DFT results

Compound & Symmetry & Case & Functional & Remark & Result & experimental value \\
\hline
MoRh & P4/mmm, no. 123 & - & MN12-SX & - & calculated band gap 0.00 eV & MoRh (phase not stated): band gap 0 eV (a metal, no gap) \\
wurtzite CdO & - & +2% strain along the [11$\bar{2}$0] axis, no transverse cell relaxation & PBEsol & - & mean distance to the nearest neighbour 2.204 Å; shortest distance from O to its first shell of neighbours 2.204 Å; longest distance from O to its first shell of neighbours 2.229 Å & - \\
tetragonal perovskite BaTiO$_{3}$ & - & shear strain of +3.6% between the [100] and [001] directions & AK13 & - & median energy of the optical transitions 6.459 eV & - \\
LiBa$_{2}$AgAs$_{2}$ & P$\bar{6}$m2, no. 187 & - & PBEsol & - & hole mass (harmonic mean over directions) 0.091 m_e & - \\
Sb$_{2}$OS$_{2}$ & C2/m, no. 12 & - & HSE06+D3 & - & calculated smallest direct gap 1.925 eV; hole mass (harmonic mean over directions) 1.284 m_e & - \\
SrTiNiAs$_{2}$ & C2, no. 5 & - & MACE-MPA-0 (machine-learned potential) & - & transverse speed of sound in a polycrystal 1.849 km/s; elastic Debye temperature 225.9 K & - \\
HfPdFeGa & I$\bar{4}$m2, no. 119 & - & rev-vdW-DF2 & - & magnetic moment 0.00 μB/atom & - \\
Al$_{2}$Si$_{2}$O$_{7}$ & Fd$\bar{3}$m, no. 227 & - & r²SCAN & doubtful: two programs disagree under PBEsol & hole mass (harmonic mean over directions) 1.440 m_e & - \\
BaSrTi2O6 & R3m & - & PBEsol & - & lattice constant a 5.570 Å; lattice constant c 13.68 Å; density 5.649 g/cm³; mean distance to the nearest neighbour 2.057 Å & - \\
Bi$_{2}$RuTiO$_{6}$ & R$\bar{3}$m, no. 166 & pressure: 3 GPa & r²SCAN & - & volume 12.5 Å³/atom & - \\
Sc$_{2}$Ir$_{3}$Sn$_{2}$ & R3m, no. 160 & - & MACE-MPA-0 (machine-learned potential) & - & bulk modulus 144 GPa & - \\
CsHTe & P2$_{1}$/m, no. 11 & - & r²SCAN & - & volume 40.3 Å³/atom & - \\
ZrNbC & P$\bar{3}$m1, no. 164 & pressure: 2.5 GPa & r²SCAN+rVV10 & - & calculated band gap 0.00 eV & - \\
CoIn2TiO6 & R3 & - & HSE06 & - & magnetic moment 0.30 μB/atom & - \\
Mo$_{7}$Co & R$\bar{3}$m, no. 166 & - & PBEsol & not the ground state & volume 14.8 Å³/atom & - \\
C$_{8}$H$_{12}$S$_{4}$ & P$\bar{1}$, no. 2 & pressure: 3 GPa & r²SCAN+D4 & doubtful & hole mass (harmonic mean over directions) 2.253 m_e & - \\
Co$_{3}$PtCu & R3m, no. 160 & pressure: 10 GPa & mTASK & - & magnetic moment 1.22 μB/atom & - \\
Ta$_{4}$AuC$_{2}$As & P$\bar{6}$m2, no. 187 & - & PET-MAD-S 1.6 (machine-learned potential) & - & volume 14.5 Å³/atom & - \\
TaVSi$_{2}$As$_{2}$ & P4mm, no. 99 & ε$_{biax}$ = +2.4% in the (110) plane & r²SCAN+SOC & - & density of states within about 0.2 eV of the Fermi level 0.231 states/eV per atom & - \\
Mn$_{3}$CoFe$_{6}$Ni$_{6}$ & I4mm, no. 107 & -1.5% uniaxial strain parallel to [001] & PBEsol & - & volume 10.9 Å³/atom & - \\
Zr2CoNiBi2 & P-4m2 & - & HSE06 & - & volume 19.6 Å³/atom & - \\
Zr$_{2}$Hf$_{2}$Ge$_{3}$ & C2/m, no. 12 & - & PET-OMAD-S (machine-learned potential) & - & bulk modulus 94 GPa & - \\
WPd8 & I4/mmm & +2.4% shear strain between [100] and [001] & MACE-MPA-0 (machine-learned potential) & - & energy relative to the unstrained cell 2.611 meV/atom; shear stress 2.269 GPa & - \\
Sn3GeSi8 & Cm & - & r²SCAN & - & volume 25.3 Å³/atom & - \\
Hf$_{2}$ZrVO$_{8}$ & P$\bar{4}$2m, no. 111 & - & r²SCAN & doubtful: two programs disagree under PBEsol & reflectance at 589 nm 18.02 %; refractive index at 589 nm 2.475; extinction coefficient at 193 nm 1.179 & - \\
Ti$_{4}$CoCu & P4/mmm, no. 123 & ε$_{biax}$ = -1% in the (110) plane & EAM (force field) & doubtful: it relaxed to a cell whose proportions differ from the given one's by over 8% & energy relative to the unstrained cell 2.146 meV/atom; mean in-plane stress, positive in tension -2.257 GPa & - \\
Co$_{6}$HfTaTiSi$_{6}$ & Fmm2, no. 42 & pressure: 5 GPa & r²SCAN & - & volume 12.4 Å³/atom & - \\
La$_{3}$CoGa$_{5}$ & P$\bar{6}$2m, no. 189 & - & PET-OMat-S (machine-learned potential) & - & volume 22.1 Å³/atom & - \\
TiSe2 & P63/mmc & - & LDA+SOC & - & density of states within about 0.2 eV of the Fermi level 0.475 states/eV per atom & - \\
NbMn$_{2}$Te$_{6}$ & C2/m, no. 12 & ε$_{biax}$ = -0.8% in the (010) plane & rVV10 & - & longest distance from Mn to its first shell of neighbours 2.734 Å; strain normal to the (010) plane 0.293 % & - \\
Pb$_{2}$Se$_{3}$ & R$\bar{3}$c, no. 167 & ε$_{biax}$ = +1% in the (0001) plane, all other strains zero & HSE06 & - & calculated band gap 0.00 eV & - \\
Mn$_{2}$CoFe$_{3}$ & Cmmm, no. 65 & - & SevenNet-l3i5 (machine-learned potential) & - & lowest optical phonon at the zone centre (negative if imaginary) 193.4 cm⁻¹ & - \\